Computed values

GaP, Si incorporated on the Ga sublattice (Si(Ga)), +1 charge state, 1 × 10²⁰ defects per cm³, excluding phonon scattering by free carriers
functional: r2SCAN + T-matrix and Boltzmann transport
remark: this method missed its lab check on dopants that give free carriers; the defect's scattering is probably a little low
reduction of the lattice thermal conductivity at 300 K: 30 %
added thermal resistivity at 300 K: 4.2 m K/kW

bare TiN(100), reaction [C2H3O2]* + Ru(chd)(CO)3 → [C2H3O2]Ru(chd)(CO)2* + CO (Ru(chd)(CO)3 = tricarbonyl(1,3-cyclohexadiene)ruthenium) at a full inhibitor layer of acetic acid (bound by AcOH → C2H3O2* + ½ H2; 5.6 per nm²), less one molecule per cell,, 1.78 nm² cell, gas at 10 Pa
functional: transition-state theory on r2SCAN+rVV10
remark: not checked against measurements; from a constrained structure, not a true saddle; its electronic state is in doubt; with estimated vibrations
log10 of the prefactor of the reaction from the adsorbed state in s⁻¹ (250 °C): 13.1
log10 of the rate constant of the reaction from the adsorbed state in s⁻¹ (250 °C): -20.5

gaseous RhF3, name: rhodium trifluoride
functional: ωB97M-V//ωB97X-D3(BJ)
remark: not checked against measurements; a ground state's spin is unsure
adiabatic ionization energy: 11.64 eV
adiabatic electron affinity: 3.72 eV
anion vertical detachment energy: 4.11 eV

gas-phase reaction Cu(iPr-amd) + H2O → Cu(OH) + HiPr-amd, iPr-amd: N,N'-diisopropylacetamidinato
functional: CCSD(T)//PBE0-D3(BJ)
remark: not checked against measurements; a large T1 diagnostic
reaction enthalpy at 298 K: 70.6 kJ/mol

V_O in a monoclinic-HfO₂(010) stack between TiN(001) electrodes, in the m-HfO₂ dielectric, 4.2 Å from the terminating plane of the electrode at interface 2, first shell of 3 Hf, density per area 9.4×10¹³ cm⁻²
functional: LAK
remark: one site in one model; includes another atom's leaving its site; not checked against measurements
formation energy at the electrode's Fermi level (against O2 molecules): 6.33 eV
scavenging energy to move this site's O into the electrode (negative if favourable) (on an inner site of the electrode's N, which is pushed towards the interface or into it): 6.59 eV
scavenging energy to move this site's O into the electrode (negative if favourable) (in a vacancy of N that the electrode already has): 1.89 eV
energy to move this site's O to the nearer interface (negative if favourable): 0.81 eV

dissociative attachment process e + MoOClI → O⁻ + MoClI in the gas phase
functional: PBE0-D3(BJ)//ωB97X-D3(BJ)
remark: not checked against measurements
thermochemical threshold energy at 0 K: 5.03 eV

the gas-phase ligand exchange MoCl5 + AlH(CH3)2 → MoHCl4 + Al(CH3)2Cl
functional: collision theory for hard spheres 5 Å across
remark: not checked against measurements; no saddle was found, and the real rate may be far lower
log10 of an upper bound on the rate constant in cm³ molecule⁻¹ s⁻¹ (100 °C, high-pressure limit): -9.5
log10 of an upper bound on the rate constant in cm³ molecule⁻¹ s⁻¹ (200 °C, high-pressure limit): -9.4
log10 of an upper bound on the rate constant in cm³ molecule⁻¹ s⁻¹ (300 °C, high-pressure limit): -9.4
log10 of an upper bound on the rate constant in cm³ molecule⁻¹ s⁻¹ (400 °C, high-pressure limit): -9.4

amorphous InGaZnO4 of low density (5.24 g/cm³), O atom (bonded to 3 In and 1 Zn at 2.06 to 2.27 Å), defect-free, quenched sample 5
functional: HSE06 on r2SCAN geometries
remark: such values missed their lab check; a learned potential made the glass
quadrupole coupling C_Q of ¹⁷O: 3.89 MHz